Calculated properties

crystal & case & method & remark & result \\
\hline
germanium vacancy close to the interface between SiO$_2$ and Si$_{0.5}$Ge$_{0.5}$(001) strained to the Si lattice constant & 9.1 Å into Si$_{0.5}$Ge$_{0.5}$ from interface no. 2, site having 2 Ge and 2 Si atoms as bonding partners & HISS & one site in one model; not converged with the cell's size; the same calculation in HSE06 missed its lab check & defect transition level (0/-1) above E$_V$ of Si$_{0.5}$Ge$_{0.5}$ 0.34 eV \\
Si vacancy with added H near the interface of pseudomorphic Si0.5Ge0.5 on Si(001) & 3.4 Å from interface 1 on the Si side & TASK & one site in one model; one charge is only metastable; the same calculation in HSE06 missed its lab check & defect transition level (+1/0) above E$_V$ of Si$_{0.5}$Ge$_{0.5}$ -0.37 eV; defect transition level (-1/-2) above E$_V$ of Si$_{0.5}$Ge$_{0.5}$ 0.70 eV \\
Si dangling bond (backed by one Ge, one O and one Si) with Sb in place of the Si near the interface of HfO2/SiO2 on Si0.5Ge0.5(001) strained to Si & interface 1 (upper (001) face of Si$_{0.5}$Ge$_{0.5}$ under SiO$_2$), 0.6 Å into Si$_{0.5}$Ge$_{0.5}$ & DFT (r2SCAN) & one site in one model; one charge is only metastable; the same calculation in HSE06 missed its lab check & defect transition level (0/-1) above E$_V$ of Si$_{0.5}$Ge$_{0.5}$ 0.78 eV; defect transition level (0/-2) above E$_V$ of Si$_{0.5}$Ge$_{0.5}$ 0.73 eV; defect transition level (-1/-2) above E$_V$ of Si$_{0.5}$Ge$_{0.5}$ 0.69 eV \\